First-principles data

rVV10 run on Ge2 In1 Sc1 Te5 in P3m1, #156, +1% (0001) biaxial strain, out-of-plane dimension fixed finished: density of states at the Fermi level = 0.117 states/eV per atom, strain energy = 1.685 meV/atom, mean biaxial stress (tension positive) = 0.897 GPa
rSCAN run on cadmium magnesium zinc telluride CdMg2ZnTe4 in Cm, #8 finished: calculated Eg^dir = 1.898 eV
PBEsol run on calcite-type aluminium orthoborate (remark: without LO-TO splitting) finished: highest phonon wavenumber at q = 0 (without LO–TO splitting) = 1246 cm⁻¹
PBEsol run on LiScO2 (lithium scandium oxide) in P41212, #92 finished: C13 = 57.38 GPa, C33 = 122.5 GPa, C44 = 30.35 GPa, ν_VRH = 0.369